Calculated properties

crystal; case; functional; remark; result
As_Ga near the Al₂O₃/cation-terminated In₀.₅Ga₀.₅As(001) interface; 9.3 Å inside In₀.₅Ga₀.₅As from interface 2, where its bottom cation-terminated (001) surface meets Al₂O₃; r²SCAN; "one site in one model; one charge is only metastable; the same calculation in HSE06 missed its lab check"; "E(+2/+1) − EV, with EV of In₀.₅Ga₀.₅As -0.11 eV; E(+1/0) − EV, with EV of In₀.₅Ga₀.₅As 0.22 eV"
missing arsenic atom near the interface of In₀.₅Ga₀.₅As coherently grown on InP(001); 6.6 Å from interface 1 on the In₀.₅Ga₀.₅As side, at a site with 2 Ga and 2 In nearest neighbours; TASK; "one site in one model; one charge is only metastable; the defect moves or rebonds away from this site; not converged with the cell's size; the same calculation in HSE06 missed its lab check"; "E(-1/-3) − EV, with EV of In₀.₅Ga₀.₅As 1.03 eV; E(-2/-3) − EV, with EV of In₀.₅Ga₀.₅As 0.94 eV"